First-principles data

When BiCuOSe (#129) is calculated with ensemble Monte Carlo (on r2SCAN's valleys corrected by HSE06), the mean electron velocity over the first 50 nm of travel (E = 100 kV/cm) is 1.59 10⁷ cm/s and the electron drift velocity vd at E = 100 kV/cm is 1.30 10⁷ cm/s.
When ordered Mg0.2Zn0.8O (#156) is calculated with ensemble Monte Carlo (on r2SCAN's valleys corrected by HSE06), the mean electron velocity over the first 50 nm of travel (E = 100 kV/cm) is 1.28 10⁷ cm/s and the electron drift velocity vd at E = 100 kV/cm is 1.35 10⁷ cm/s.
When chalcopyrite CdGeP2 (I-42d) (bands: hse06, direction: fastest, kelvin: 300, field: 100, length: 50, height: 0.45) is calculated with ensemble Monte Carlo (on r2SCAN's valleys corrected by HSE06, with an input set by hand) (remark: with an input chosen by hand), the mean electron velocity over the first 50 nm of travel (E = 100 kV/cm) is 4.16 10⁷ cm/s and the longitudinal electron mobility (∥ E, Monte Carlo) is 3800 cm²/(V s).
When Mg2Ga2Te5 (P-3m1) (bands: hse06, direction: fastest, kelvin: 300, field: 100, length: 50) is calculated with ensemble Monte Carlo (on r2SCAN's valleys corrected by HSE06), the mean electron velocity over the first 50 nm of travel (E = 100 kV/cm) is 2.58 10⁷ cm/s and the longitudinal electron mobility (∥ E, Monte Carlo) is 780 cm²/(V s).
When ordered Ga0.5Al0.5N (#156) is calculated with ensemble Monte Carlo (on r2SCAN's valleys corrected by HSE06), the mean electron velocity over the first 50 nm of travel (E = 100 kV/cm) is 1.89 10⁷ cm/s and the electron drift velocity vd at E = 100 kV/cm is 2.06 10⁷ cm/s.
We ran ensemble Monte Carlo (on r2SCAN's valleys corrected by HSE06) on InGaS3 (Cmc21) and found that its mean electron velocity over the first 50 nm of travel (E = 100 kV/cm) is 1.42 10⁷ cm/s and its electron drift velocity vd at E = 100 kV/cm is 1.24 10⁷ cm/s.
When MgHgCd2Se4 (I-42m) is calculated with ensemble Monte Carlo (on r2SCAN's valleys corrected by HSE06), the mean electron velocity over the first 50 nm of travel (E = 100 kV/cm) is 3.27 10⁷ cm/s and the electron drift velocity vd at E = 100 kV/cm is 0.88 10⁷ cm/s.
We ran Monte Carlo on r2SCAN's valleys on InSiS3 (#162) (bands: r2scan, direction: fastest, kelvin: 300, field: 100, length: 50) and found that its mean electron velocity over the first 50 nm of travel (E = 100 kV/cm) is 1.42 10⁷ cm/s and its longitudinal electron mobility (∥ E, Monte Carlo) is 250 cm²/(V s).
When Mg2CdSe3 (#9) is calculated with ensemble Monte Carlo (on r2SCAN's valleys corrected by HSE06), the mean electron velocity over the first 50 nm of travel (E = 100 kV/cm) is 2.18 10⁷ cm/s and the electron drift velocity vd at E = 100 kV/cm is 1.44 10⁷ cm/s.
When zinc-blende ZnSe (#216) (bands: hse06, direction: fastest, kelvin: 300, field: 100, length: 50) is calculated with ensemble Monte Carlo (on r2SCAN's valleys corrected by HSE06), the mean electron velocity over the first 50 nm of travel (E = 100 kV/cm) is 3.42 10⁷ cm/s and the longitudinal electron mobility (∥ E, Monte Carlo) is 870 cm²/(V s).
We ran ensemble Monte Carlo (on r2SCAN's valleys corrected by HSE06, with an input set by hand) on chalcopyrite MgGeAs2 (bands: hse06, direction: fastest, kelvin: 300, field: 100, length: 50, height: 0.5) (remark: with an input chosen by hand) and found that its mean electron velocity over the first 50 nm of travel (E = 100 kV/cm) is 3.87 10⁷ cm/s and its longitudinal electron mobility (∥ E, Monte Carlo) is 3300 cm²/(V s).
When Cu2AlBS4 (#82) is calculated with ensemble Monte Carlo (on r2SCAN's valleys corrected by HSE06), the mean electron velocity over the first 50 nm of travel (E = 100 kV/cm) is 1.41 10⁷ cm/s and the electron drift velocity vd at E = 100 kV/cm is 1.27 10⁷ cm/s.
When Cu2CdGeS4 (#121) is calculated with ensemble Monte Carlo (on r2SCAN's valleys corrected by HSE06), the mean electron velocity over the first 50 nm of travel (E = 100 kV/cm) is 2.79 10⁷ cm/s and the electron drift velocity vd at E = 100 kV/cm is 0.90 10⁷ cm/s.
We ran ensemble Monte Carlo (on r2SCAN's valleys corrected by HSE06) on chalcopyrite CuAlSe2 and found that its mean electron velocity over the first 50 nm of travel (E = 100 kV/cm) is 3.29 10⁷ cm/s and its electron drift velocity vd at E = 100 kV/cm is 1.08 10⁷ cm/s.
We ran ensemble Monte Carlo (on r2SCAN's valleys corrected by HSE06) on MgHg2Te3 (#9) and found that its mean electron velocity over the first 50 nm of travel (E = 100 kV/cm) is 4.47 10⁷ cm/s and its electron drift velocity vd at E = 100 kV/cm is 0.46 10⁷ cm/s.
When ordered In0.75Al0.25P (#215) is calculated with ensemble Monte Carlo (on r2SCAN's valleys corrected by HSE06), the mean electron velocity over the first 50 nm of travel (E = 100 kV/cm) is 3.03 10⁷ cm/s and the electron drift velocity vd at E = 100 kV/cm is 0.95 10⁷ cm/s.
When Zn2TeS (Cm) is calculated with ensemble Monte Carlo (on r2SCAN's valleys corrected by HSE06), the mean electron velocity over the first 50 nm of travel (E = 100 kV/cm) is 2.62 10⁷ cm/s and the electron drift velocity vd at E = 100 kV/cm is 1.09 10⁷ cm/s.
We ran ensemble Monte Carlo (on r2SCAN's valleys corrected by HSE06, with an input set by hand) on AuAlTe2 (#72) (bands: hse06, direction: fastest, kelvin: 300, field: 100, length: 50, screening: 0.00405) (remark: with an input chosen by hand) and found that its mean electron velocity over the first 50 nm of travel (E = 100 kV/cm) is 2.29 10⁷ cm/s and its longitudinal electron mobility (∥ E, Monte Carlo) is 2100 cm²/(V s).
When Ag2CdGeS4 (#82) (bands: hse06, direction: fastest, kelvin: 300, field: 100, length: 50, height: 0.67) is calculated with ensemble Monte Carlo (on r2SCAN's valleys corrected by HSE06, with an input set by hand) (remark: with an input chosen by hand), the mean electron velocity over the first 50 nm of travel (E = 100 kV/cm) is 2.47 10⁷ cm/s and the longitudinal electron mobility (∥ E, Monte Carlo) is 580 cm²/(V s).
When ordered Cd0.2Zn0.8Se (#82) (bands: hse06, direction: fastest, kelvin: 300, field: 100, length: 50) is calculated with ensemble Monte Carlo (on r2SCAN's valleys corrected by HSE06), the mean electron velocity over the first 50 nm of travel (E = 100 kV/cm) is 3.49 10⁷ cm/s and the longitudinal electron mobility (∥ E, Monte Carlo) is 900 cm²/(V s).
We ran ensemble Monte Carlo (on r2SCAN's valleys corrected by HSE06) on HgBeSe2 (#122) (bands: hse06, direction: fastest, kelvin: 300, field: 100, length: 50) and found that its mean electron velocity over the first 50 nm of travel (E = 100 kV/cm) is 2.67 10⁷ cm/s and its longitudinal electron mobility (∥ E, Monte Carlo) is 500 cm²/(V s).
We ran ensemble Monte Carlo (on r2SCAN's valleys corrected by HSE06) on ScIn3S6 (#146) and found that its mean electron velocity over the first 50 nm of travel (E = 100 kV/cm) is 0.79 10⁷ cm/s and its electron drift velocity vd at E = 100 kV/cm is 0.82 10⁷ cm/s.
When MgBe2P2 (#164) is calculated with ensemble Monte Carlo (on r2SCAN's valleys corrected by HSE06) (remark: with couplings borrowed from higher states), the mean electron velocity over the first 50 nm of travel (E = 100 kV/cm) is 1.73 10⁷ cm/s and the electron drift velocity vd at E = 100 kV/cm is 1.81 10⁷ cm/s.
We ran ensemble Monte Carlo (on r2SCAN's valleys corrected by HSE06) on chalcopyrite CuGaS2 (#122) and found that its mean electron velocity over the first 50 nm of travel (E = 100 kV/cm) is 2.65 10⁷ cm/s and its electron drift velocity vd at E = 100 kV/cm is 0.99 10⁷ cm/s.
When CuMg2InSe4 (I-42m) (bands: hse06, direction: fastest, kelvin: 300, field: 100, length: 50) is calculated with ensemble Monte Carlo (on r2SCAN's valleys corrected by HSE06), the mean electron velocity over the first 50 nm of travel (E = 100 kV/cm) is 2.80 10⁷ cm/s and the longitudinal electron mobility (∥ E, Monte Carlo) is 820 cm²/(V s).
When ordered CuGa0.5Al0.5SeS (#5) is calculated with ensemble Monte Carlo (on r2SCAN's valleys corrected by HSE06), the mean electron velocity over the first 50 nm of travel (E = 100 kV/cm) is 2.60 10⁷ cm/s and the electron drift velocity vd at E = 100 kV/cm is 1.11 10⁷ cm/s.
We ran ensemble Monte Carlo (on r2SCAN's valleys corrected by HSE06, with an input set by hand) on Ag2ZnSiS4 (#7) (bands: hse06, direction: fastest, kelvin: 300, field: 100, length: 50, mass: 0.25) (remark: with an input chosen by hand) and found that its mean electron velocity over the first 50 nm of travel (E = 100 kV/cm) is 1.53 10⁷ cm/s and its longitudinal electron mobility (∥ E, Monte Carlo) is 250 cm²/(V s).
When ordered Mg0.75Hg0.25Se (#121) (bands: hse06, direction: fastest, kelvin: 300, field: 100, length: 50) is calculated with ensemble Monte Carlo (on r2SCAN's valleys corrected by HSE06), the mean electron velocity over the first 50 nm of travel (E = 100 kV/cm) is 2.00 10⁷ cm/s and the longitudinal electron mobility (∥ E, Monte Carlo) is 320 cm²/(V s).
When CuZnGaSe3 (#8) is calculated with ensemble Monte Carlo (on r2SCAN's valleys corrected by HSE06), the mean electron velocity over the first 50 nm of travel (E = 100 kV/cm) is 4.11 10⁷ cm/s and the electron drift velocity vd at E = 100 kV/cm is 0.90 10⁷ cm/s.
When Ag2GaBSe4 (#82) is calculated with ensemble Monte Carlo (on r2SCAN's valleys corrected by HSE06), the mean electron velocity over the first 50 nm of travel (E = 100 kV/cm) is 3.56 10⁷ cm/s and the electron drift velocity vd at E = 100 kV/cm is 0.86 10⁷ cm/s.
We ran ensemble Monte Carlo (on r2SCAN's valleys corrected by HSE06, with an input set by hand) on InGeTe3 (#162) (bands: hse06, direction: fastest, kelvin: 300, field: 100, length: 50, height: 0.6) (remark: with an input chosen by hand) and found that its mean electron velocity over the first 50 nm of travel (E = 100 kV/cm) is 0.89 10⁷ cm/s and its longitudinal electron mobility (∥ E, Monte Carlo) is 170 cm²/(V s).
When AlSiSe3 (#162) is calculated with ensemble Monte Carlo (on r2SCAN's valleys corrected by HSE06), the mean electron velocity over the first 50 nm of travel (E = 100 kV/cm) is 2.14 10⁷ cm/s and the electron drift velocity vd at E = 100 kV/cm is 0.86 10⁷ cm/s.